Calculated properties

compound & space group & case & functional & remark & result \\
\hline
Zr3Ta2Ge3 & P6_3/mcm, no. 193 & Y atom occupying a Zr lattice site (Y(Zr)), on 1 of 12 sublattice sites & r2SCAN & - & density of states within about 0.4 eV of the Fermi level 0.501 states/eV per atom \\
Pt3SeS5 & Cm, no. 8 & 2D slab, 1L & rVV10 & doubtful & ionization energy 6.2 eV \\
WAl5 & P6_322, no. 182 & Pd atom occupying an Al lattice site (Pd(Al)) (site 3 of 3), on 1 of 30 sublattice sites & PBEsol & doubtful: the average over energy may be far from the value at the Fermi level itself, and can even change the other way & density of states within about 0.4 eV of the Fermi level 0.260 states/eV per atom \\
Z phase (NbCrN) & - & Hf atom occupying a Nb lattice site (Hf(Nb)), on 1 of 8 sublattice sites & r2SCAN+SOC & - & substitution energy -1.1 eV \\